Calculated properties

1. ordered Hf₀.₂₅Ti₀.₇₅C (Pm3̄m), (100) surface: PBEsol surface energy 1.85 J/m²
2. Nb₂NaTe₄ (P3m1): r2SCAN+rVV10 (remark: the magnetic order is undecided) largest atomic moment 0.13 μB, magnetisation 0.02 T, size of the spin polarisation at Fermi level 31 %, lead of parallel spins over the best other order 0.0 meV per magnetic atom